DFT results

Task: estimate the DFT-PBEsol result for the band of the bend of CH bonded to two C and Ru (the 6th highest in wavenumber of 7 such; one mode per cell) at the reacting site after the step Ru(chd)(CO)3 → Ru(chd)(CO)2* + CO (chd = 1,3-cyclohexadiene) on hydroxyl-covered (0001) face of alpha-Al2O3 with 15.3 bridged OH groups/nm² (1.4 nm² cell) (remark: such values missed their lab check in r2SCAN+rVV10; the product may have lower forms).
Answer: harmonic frequency 893 1/cm